{"compound": "trigonal ScLuAl2O6", "space_group": "#164", "system": "nitrogen on the oxygen site (site 1 of 3), substituted fraction x = 1/18", "method": "r2SCAN+rVV10", "substitution energy E_sub [eV]": 6.09}
{"compound": "orthorhombic ordered PtGe0.5Si0.5", "space_group": "#51", "system": "neutral silicon-on-platinum antisite defect (next to 2 Ge and 4 Si), 32-atom cell, μ_i = μ_i(pure element)", "method": "PBEsol", "formation energy E_f [eV]": 3.48}
{"compound": "tetragonal ordered Ge0.5Si0.5S2", "space_group": "#82", "method": "MACE-MPA-0 (machine-learned potential)", "compression modulus [GPa]": 23}
{"compound": "Rb2CaH4", "space_group": "I4/mmm", "system": "(001) surface, 21.9 Å film", "method": "r2SCAN", "ionization potential (IP) [eV]": 4.24}